Computed values

gas-phase ligand exchange via proton transfer ZrF4 + HN(CH3)2 → Zr(N(CH3)2)F3 + HF / r2SCAN-D4//ωB97X-D3(BJ) (remark: the same calculation in ωB97M-V missed its lab check on activation energies; the saddle lies below the separated products) / ΔH‡(298 K) relative to separated reactants on the singlet surface: 74.0 kJ mol⁻¹
gas-phase ligand exchange SiH(CH3)3 + Si(CH3)3(N(CH3)2) → SiH(CH3)2(N(CH3)2) + Si(CH3)4 / PW6B95-D3(BJ)//ωB97X-D3(BJ) (remark: not checked against measurements) / ΔH‡(298 K) relative to separated reactants on the singlet surface: 217.9 kJ mol⁻¹